First-principles data

Formula & Symmetry & Case & Method & Remark & Result \\
\hline
CoNiB2 & Amm2 & (010) surface, 7.2 Å film & GGA-PBEsol & - & electron work function 5.1 eV \\
Bi$_2$Sb$_2$Se$_3$Te$_3$ & - & neutral Se vacancy defect (next to 3 Bi and 3 Sb) in a sheet, periodic cell with 20 atoms & GGA-PBE & - & CBM depth below vacuum 4.6 eV \\
RuCo & - & (001) surface slab, approx. thickness 12 Å, Mn instead of the outermost Ru & GGA-PBEsol & - & net magnetic moment μ 0.8 Bohr magnetons per atom \\
SiO$_2$ & C2 & B incorporated on the Si sublattice (site 1 of 3), 1-in-8 replacement & GGA-PBE & - & unit-cell edge length a 7.501 Å; length of lattice vector b 12.01 Å; unit cell dimension c 4.825 Å; avg. dopant–NN distance (4 neighbors) 1.475 Å; ΔV/V (per-atom volumes) -6.060 % \\
GeBiSbTe₄ & R3m & isolated sheet, 1L & LDA & - & ΔH$_f$ -0.1 eV per atom \\
Al$_3$GaB$_2$N$_6$ & Cm & Zn incorporated on the Al sublattice (site 3 of 3), 1-in-9 replacement & GGA-PBEsol & - & substitution energy E$_{sub}$ 4.2 eV \\
SbP & P2$_1$ & - & revPBE+D3(BJ) & - & theoretical band gap 0.0 eV \\
SnSi2Ge3 & I-4m2 & (100) surface, 8.1 Å film, hydrogen-capped & GGA-PBEsol & - & ionisation energy 4.4 eV \\
Ir$_2$CdMgSr$_6$O$_{12}$ & R32 & - & GGA-PBEsol & - & max. atomic spin moment m$_s$ 0.583 μ_B \\
Mg$_2$KRbF$_6$ & P4/mmm & neutral F vacancy defect (site 1 of 3), 30-atom host supercell, chemical potentials taken from the elemental phases & SevenNet-0 (machine-learned potential) & - & ΔE$_f$ 5.3 eV \\
Mo$_2$CrB$_{12}$ & Immm & - & GGA-PBE & doubtful: it includes the strain energy of another functional's geometry & alloy formation enthalpy from the Immm parent compounds CrB$_4$ and MoB$_4$ 17.27 meV/atom \\
Cu & Fm-3m & (111) surface, 4.1 Å film & RPBE & - & density of states within about 0.2 eV of the Fermi energy 0.335 states/eV per atom \\
InScS3 & P63/mmc & (10-10) surface, 3.6 Å film & PET-OMat-S (machine-learned potential) & - & specific surface energy 0.4 J/m² \\
PtPdSi2 & Pmn21 & - & GGA-PBE & - & unit-cell edge length a 3.550 Å; length of lattice vector b 5.649 Å; unit cell dimension c 6.071 Å \\
Co$_2$Mn(0001) surface & P$\bar{3}$m1 & d$_{slab}$ = 6.0 Å & PET-OMat-S (machine-learned potential) & - & specific surface energy 2.2 J/m² \\
CaF2 & Fm-3m & (111) surface, 9.4 Å film & r²SCAN+D4 & - & CBM depth below vacuum 0.9 eV \\
WGe2 & I4/mmm & (110) surface, 11.7 Å film & GGA-PBEsol & - & density of states within about 0.2 eV of the Fermi energy 0.607 states/eV per atom \\
ordered Mg$_{0.4}$Zn$_{0.6}$S(11$\bar{2}$0) surface & R3m & d$_{slab}$ = 7.7 Å & PBE+D3(BJ) & - & CBM depth below vacuum 3.3 eV \\
beta-MoSi$_2$(11$\bar{2}$0) surface & - & d$_{slab}$ = 3.8 Å & r²SCAN & - & average nearest-neighbor distance 2.475 Å; separation of the film's two opposite outermost atomic planes 2.373 Å; minimum atomic pair distance r$_{min}$ 2.424 Å \\
GaPO4 & C2221 & (110) surface, 9.9 Å film & PBE+D3 & doubtful: it includes the strain energy of another functional's geometry & specific surface energy 0.9 J/m² \\
ordered In$_{0.4}$Ga$_{0.6}$As(010) surface & Cm & d$_{slab}$ = 8.2 Å & GGA-PBEsol & - & CBM depth below vacuum 4.0 eV \\
Ca$_{15}$SrBa$_2$ & C2/m & - & MACE-MPA-0 (machine-learned potential) & - & shear sound speed (polycrystalline) 1.889 km s⁻¹; elastic Debye temperature θ$_D$ 176.6 K \\
WGeSi & I4mm & - & r²SCAN & doubtful: the average over energy may be far from the value at the Fermi level itself, and can even change the other way & density of states within about 0.4 eV of the Fermi energy 0.147 states/eV per atom \\
Al2InGa2P3As2 & Cm & - & PET-OMat-S (machine-learned potential) & - & ΔH$_f$ -0.4 eV per atom \\